First-principles data

Crystal  System  Method  Remark  Result
clean TiN (100) facet  reaction RuCp2 → C10H9Ru* + H* (by C-H scission, on the surface's metal atoms; RuCp2 = bis(cyclopentadienyl)ruthenium) at a full inhibitor layer of butylphosphonic acid (bound by BuPO3H2 → PC4H10O3* + ½ H2; 5.6 per nm²), less one molecule per cell,, 1.78 nm² cell  rev-vdW-DF2//r2SCAN+rVV10  not checked against measurements; from a constrained structure, not a true saddle  transition-state energy (relative to the separated reactants) 5.17 eV; activation barrier (from the adsorbed state) 5.71 eV; shift of the transition-state energy by the inhibitor (inhibited less uninhibited surface, each at its best site) 4.33 eV
BSG dielectric containing four boron atoms per 15 silicon atoms (represented by Si30B8O72)  reaction Si-O + H2O → Si-OH + H-O of one molecule with one Si-O bond, mean over 3 typical bonds  r2SCAN on r2SCAN+rVV10 geometries  barely checked against measurements; the glass is a bond-switching model; probably about 0.2 eV too low, to judge by coupled cluster on molecules; at some sites a higher saddle may lie on the way  transition-state energy (relative to the free gas and the empty glass) 1.44 eV; activation barrier (from the molecule's lowest state beside the bond) 1.66 eV
a-Al2O3 with a surface OH coverage of 7.2 per nm²  reaction [C6H6N]* + Ru(tmm)(CO)3 → [C6H6N]Ru(tmm)(CO)2* + CO (Ru(tmm)(CO)3 = tricarbonyl(trimethylenemethane)ruthenium) at a full inhibitor layer of aniline (bound by aniline + OH* → C6H6N* + H2O; 4.5 per nm²), 1.11 nm² cell  optB88-vdW//r2SCAN+rVV10  not checked against measurements; from a constrained structure, not a true saddle; one patch of a glass that a learned potential made; the slab has a lower form  transition-state energy (relative to the separated reactants) 6.45 eV; activation barrier (from the adsorbed state) 7.07 eV
pristine Cu(111)  reaction HfCp(NMe2)3 → Hf(C5H5)(NMe2)2* + NMe2* (HfCp(NMe2)3 = (cyclopentadienyl)tris(dimethylamido)hafnium) at a full inhibitor layer of 1,3-dimethylimidazol-2-ylidene (bound by IMe → C5H7N2* + ½ H2; 3.4 per nm²), 1.48 nm² cell  rev-vdW-DF2//r2SCAN+rVV10  not checked against measurements; a surface atom is drawn up, over an unknown barrier; from a constrained structure, not a true saddle  transition-state energy (relative to the separated reactants) 2.65 eV; activation barrier (from the adsorbed state) 3.35 eV; shift of the transition-state energy by the inhibitor (inhibited less uninhibited surface, each at its best site) 2.84 eV